DFT results

[r2SCAN] rhombohedral YSc5InN7 [R3m], Mn atom occupying a Sc lattice site (Mn_Sc) (site 2 of 5), 1 of 15 replaced: unit-cell parameter a = 3.235 Å, unit-cell parameter c = 55.11 Å, mean dopant–neighbour distance over the 6 closest atoms = 2.251 Å, atomic volume change ΔΩ/Ω_0 = -0.686 %
[r2SCAN] tetragonal HfNi2Si2 [I4/mmm]: unit-cell parameter a = 3.724 Å, unit-cell parameter c = 9.624 Å
[PBEsol] orthorhombic Pt5NiAs [Pmmm], Sb atom occupying an As lattice site (Sb_As), 1 of 4 replaced: unit-cell parameter a = 3.840 Å, lattice constant b = 3.853 Å, unit-cell parameter c = 7.320 Å, mean dopant–neighbour distance over the 8 closest atoms = 2.636 Å, atomic volume change ΔΩ/Ω_0 = 1.867 %
[r2SCAN] tetragonal Sr3TiO5 [I4/mcm], Na atom occupying a Sr lattice site (Na_Sr) (10-fold site), 1 of 12 replaced: unit-cell parameter a = 6.899 Å, unit-cell parameter c = 11.44 Å, mean dopant–neighbour distance over the 10 closest atoms = 2.974 Å, atomic volume change ΔΩ/Ω_0 = -0.062 %
[r2SCAN] cubic MgZrNi2 [Fm-3m]: unit-cell parameter a = 6.205 Å, calculated density = 6.476 g/cm³, mean NN distance = 2.687 Å, shortest interatomic distance d_min = 2.687 Å
[r2SCAN] tetragonal Pd2AgCu5 [I4/mmm], Au atom occupying a Cu lattice site (Au_Cu) (next to 2 Ag, 6 Cu and 4 Pd), 1 of 20 replaced: unit-cell parameter a = 5.424 Å, unit-cell parameter c = 7.252 Å, mean dopant–neighbour distance over the 12 closest atoms = 2.716 Å, atomic volume change ΔΩ/Ω_0 = 1.648 %
[r2SCAN] cubic Ti3Ru [Fm-3m], Ta atom occupying a Ti lattice site (Ta_Ti) (next to 4 Ru and 4 Ti), 1 of 24 replaced: unit-cell parameter a = 6.322 Å, mean dopant–neighbour distance over the 8 closest atoms = 2.739 Å, atomic volume change ΔΩ/Ω_0 = 0.391 %
[r2SCAN] monoclinic ordered Hf0.5Ti0.5V4Si3 [C2]: unit-cell parameter a = 10.67 Å, lattice constant b = 9.562 Å, unit-cell parameter c = 4.739 Å